First-principles data

1. diamond cubic Si (Fd-3m), Au on Si's site next to interstitial Fe, in its lowest form at each charge: DD-r²SCAN (remark: the spin is unsure) (+1/0) charge transition level above the VBM 0.41 eV, ∂(ε(+1/0) − E_VBM)/∂P 0 meV/GPa, pressure coefficient of the energy separation from the (+1/0) level up to the CBM -17 meV/GPa
2. amorphous Ga-Zn oxide (Ga:Zn = 5:1), O atom (neighbours Ga at 1.83 Å (which has 4 O), Ga at 1.83 Å (4 O), Ga at 1.98 Å (5 O)), defect-free, quenched sample 7, 1 eV broadening, energy scale calibrated to ZnO's measured peak: r²SCAN with a full core hole (remark: not checked against measurements; a learned potential made the glass) O K-edge σ_abs at peak 1 of 4 1.03 Mb, O K-edge XAS intensity at the top of peak 2 of 4 (as a cross section) 1.00 Mb, σ_peak (O K-edge XAS, peak 3 of 4) 0.78 Mb, cross section at the 4th of 4 maxima in the O K-edge XANES 0.38 Mb
3. reaction Co(CH3C(O)CC(CH3)O)(acac)2* → Co(acac)2* + CH3C(O)CC(CH3)O* on Co/Si-terminated CoSi2(110), acac: acetylacetonate: r²SCAN+rVV10//rev-vdW-DF2 (remark: the same calculation in rev-vdW-DF2 missed its lab check; the barrier may be too low, as DFT didn't follow the whole path; the saddle is mainly another motion than the bond's breaking) reaction barrier measured from the adsorbed reactant 0.15 eV
4. gas-phase oxidative addition Rh(EtCp) + GeH4 → RhH(EtCp)(GeH3): PBE0-D3(BJ)//ωB97X-D3(BJ) (remark: the same calculation in ωB97M-V missed its lab check on transition metals' reaction enthalpies; a species has a lower isomer) enthalpy change of the reaction at 298 K -177.5 kJ/mol
5. GaN (gallium nitride), complex formed by Al at the Ga position and Zn at the Ga position, charge 0, spin 1/2, about C1 symmetry, nucleus: Ga with 4 N at 1.95 Å, 5.04 Å from the atom with the most spin: HSE06 (remark: the isotropic part lacks core polarization) ⁶⁹Ga A-tensor eigenvalue of least magnitude -10.8 MHz, intermediate-magnitude principal value of the ⁶⁹Ga hyperfine tensor -18.9 MHz, ⁶⁹Ga principal hyperfine coupling constant (largest in magnitude) -19.0 MHz
6. sapphire (alumina), complex formed by Ca at the Al position and Si at the Al position, ground-state structure at each charge state q: HSE06 (remark: not checked against measurements) lowest eigenvalue of the elastic dipole tensor in charge state -2, with the Fermi level at the VBM (positive for lattice expansion) 15.9 eV, intermediate principal value of the force dipole tensor (elastic dipole, positive for dilation of the crystal) in the -2 charge state, E_F at the valence band top 44.3 eV, largest principal value of the elastic dipole tensor in charge state -2 with the Fermi level at the VBM (positive for lattice expansion) 48.5 eV
7. β-ZrF4(-111) slab, ligand transfer F* + Ga(CH3)3 → CH3* + GaF(CH3)2, which hands CH3 to a top Zr atom (originally bonded to 6 F), simulation cell with a 1.80 nm² cross-section parallel to the surface: rev-vdW-DF2//r²SCAN+rVV10 (remark: not checked against measurements) lowest bound-state energy found, referenced to the separated reactants -0.52 eV, energy change from the most tightly bound state found to the separated products 1.62 eV
8. 3C-silicon carbide, Cu at the Si position, 3C polytype, charge +1, spin 1, about C3v symmetry, nucleus: Si with 4 C at 1.87 to 1.89 Å, 3.11 Å from the atom with the most spin, mean of 6 alike: PBEsol on HSE06 geometries (remark: the isotropic part lacks core polarization) isotropic ²⁹Si hyperfine parameter A_iso 3.17 MHz, A_dip(²⁹Si) (A∥ = A_iso + 2A_dip) -0.78 MHz
9. In-Ga-O in the amorphous phase (In:Ga at. ratio 1:1), O atom (bonded to 2 In and 2 Ga; 3.99 Å from the defect) at an O vacancy (charge +2; the missing O was bonded to 4 In; nearest metals In at 2.1 Å, In at 2.2 Å, In at 2.2 Å, In at 2.2 Å and Ga at 3.4 Å): LAK on r²SCAN geometries (remark: such values missed their lab check; a learned potential made the glass) C_Q (e²qQ/h) of ¹⁷O -3.31 MHz
10. SiCH3 adsorbed on Si-terminated IrSi(011) (axes b < a < c) carrying 12.7 preadsorbed Si per nm², 1.57 nm² of surface per periodic cell: RPBE//rev-vdW-DF2 (remark: the same calculation in rev-vdW-DF2 missed its lab check on clean surfaces; the surface itself rearranges) ΔE_f (vs. CH4(g), SiH4(g), H2(g)) 0.20 eV, ΔE_ads relative to the clean surface (positive = weaker adsorption) 0.64 eV
11. cubic ordered Ga0.875Al0.125As (F-43m), Zr at the Al position, alloy with ordered site occupancies: r²SCAN with HSE06 band edges (remark: such peaks were too low in GaN; this method missed its lab check on levels) emission maximum assuming radiative hole capture by a center of charge 0 1.04 eV
12. clean (110)-oriented InP surface, Si atom (bonded to N and 3 C; one of 2 alike) of intact adsorbed SiMe3(NHSiMe3), coverage 0.68 × 10¹⁴ cm⁻²: r²SCAN ΔSCF on r²SCAN+rVV10 geometries (remark: not checked against measurements) Si 2p3/2 core-level shift with respect to Si with N and 3 C neighbors in free SiMe3(NHSiMe3) 0.20 eV, initial-state part of the Si 2p3/2 shift (relative to Si bonded to N and 3 C in gaseous SiMe3(NHSiMe3)) 1.57 eV, final-state (screening) part of the Si 2p3/2 shift (relative to Si bonded to N and 3 C in gaseous SiMe3(NHSiMe3)) -1.37 eV
13. single Pd adatom on clean TaC(100): r²SCAN+rVV10 d_min(adatom–C) at the lowest-energy adsorption site 1.97 Å, adsorption height at the most stable site, measured from the clean surface's topmost atom 1.83 Å, atoms-in-molecules (AIM) charge at the lowest-energy site -0.30 e, Hirshfeld spin moment (absolute value) of the adsorbed atom at its global-minimum adsorption site 0.00 μ_B
14. clean (10-10)-oriented AlN surface, surface Al atom (bonded to 3 N, and to N of the adsorbate; 0.1 Å above the adsorbate-free surface's top heavy atom; one of 3 alike) beside reacted Hf(NEtMe)4 (split into C9H24HfN3 (on Al and N) and C3H8N (on Al)), coverage 0.59 × 10¹⁴ cm⁻²: PBEsol ΔSCF on r²SCAN+rVV10 geometries (remark: its lab check passed, but had no case like this; its calibration, in a metal, may not carry over; other products may be lower) Al 2p3/2 core ionization energy (relative to the vacuum level of the surface with no adsorbate, calibrated using one experimental peak) 77.87 eV
15. amorphous In-Ga-Zn oxide (In:Ga:Zn = 1:4:1), Zn atom (bonded to 4 O at 1.92 to 2.05 Å), defect-free, quenched sample 6: HSE06 on r²SCAN geometries (remark: such values missed their lab check; a learned potential made the glass) QCC C_Q for Zn-67 23.9 MHz
16. gaseous AlMe(O2CH), name: (formato)(methyl)aluminium: binary-encounter-Bethe (BEB) theory on Hartree-Fock orbitals with an ωB97M-V threshold (remark: this method missed its lab check) peak electron-impact total ionization cross section (TICS) 10.1 Å²
17. layered hexagonal (held flat) AlN with Be on 25% of the cation sites and Hf on 25% of the cation sites, stress-free, one quasi-random Al24Be12Hf12N48 cell: r²SCAN+rVV10 (remark: not checked against measurements) energy relative to the wurtzite-type (B4) structure 147.0 meV per formula unit
18. adsorbate-free Ta(110), surface Ta atom (bonded to H and 10 Ta; level with the adsorbate-free surface's top heavy atom; one of 2 alike) beside the adsorbed product of the step SiHMe3 → SiMe3* + H*, coverage 0.81 × 10¹⁴ cm⁻²: r²SCAN on r²SCAN+rVV10 geometries (remark: the product may have lower forms) Bader atomic charge q(Ta) in the electronic ground state 0.10 e, Bader atomic charge q(Ta) in the core-hole final state, hole charge counted -0.60 e, difference between the highest and lowest initial-state Ta 4f7/2 shifts of like atoms 0.11 eV
19. Si40C44H60 model of a-SiC:H at 42 at% H, reaction Si-C + CH3OH → Si-OCH3 + H-C of one molecule with one Si-C bond, at one 1.88 Å bond picked as typical, with the attacked Si bonded to 3 C and 1 Si, and the leaving C to 2 H and 2 Si at angles of 101°, 113° and 116° to the bond: PBE0-D3(BJ) on r²SCAN+rVV10 geometries (remark: the glass is a bond-switching model) calculated zone-centre energy gap of the cell prior to the molecule's arrival 4.57 eV, calculated band gap E_g of the simulation cell (Γ point, pre-reactive complex) 4.54 eV, calculated zone-center band gap of the transition-state supercell 4.59 eV, calculated E_g(Γ) of the product cell 4.56 eV
20. gaseous YCl3(PMe3), name: trichloro(trimethylphosphine)yttrium: ωB97M-V//ωB97X-D3(BJ) root-mean-square orbital radius r_rms of the electron removed by vertical ionization 2.2 Å
21. polar orthorhombic (Pca21) HfO2 with Lu on 6.25% of the cation sites and compensating vacancies on 1.56% of the O sites, biaxially strained (0%) (111) film, single Hf30Lu2O63 SQS, coherent polarization reversal through the tetragonal structure: r²SCAN+rVV10 V/N_cation at the transition state 33.28 Å3, calculated band gap (at the transition state) 4.27 eV
22. freestanding ZrO2 membrane with (101) faces and 8 cation layers, derived from the polar oIII polymorph (Pca2_1), polar axis ∥ c, H2O adsorbed on both sides (3 per side per 37 Å² cell), the positive side losing 1 H⁺ per cell to the negative side: PBEsol on r²SCAN+rVV10 geometries (remark: not checked against measurements; the bare film is only metastable) H2O adsorption energy per cell relative to the bare film (negative = favorable) -9.124 eV
23. beta-Ga2O3 (C2/m), C on O's site next to a vacancy of O, on the O site with 3 Ga neighbours at a mean 1.91 Å and the O site with 4 Ga neighbours at a mean 2.01 Å, net spin 0 μB at charge 0 and 1 μB at charge -1: r2SCAN (remark: one charge is never the lowest (negative U)) offset ΔQ of the potential energy curve minima for charge states 0 and -1 10.00 amu^½ Å, peak atomic displacement for the 0/-1 charge-state pair 1.13 Å
24. rock salt AlN with Ca on 12.5% of the cation sites and Sn on 12.5% of the cation sites, stress-free, one quasi-random Al36Ca6Sn6N48 cell: LDA (remark: not checked against measurements) a 4.205 Å